DFT results

crystal  system  functional  remark  N-Ta bond length (min) [Å]  largest bonded N–Ta distance [Å]  N(surface)-Mo(adsorbate) bond distance [Å]
θ-TaN(0001), with a full layer of NH in the places of the next N  surface N atom (bonded to 3 Ta, and to Mo of the adsorbate; 0.1 Å above the adsorbate-free surface's top heavy atom) beside the adsorbed product of the step N-H* + MoO2Cl2 → N-MoO2Cl* + HCl, surface coverage 1.12 nm⁻²  r²SCAN+rVV10  an idealized termination; the program warned about the relaxation's electronic state; the product may have lower forms  2.13  2.15  1.87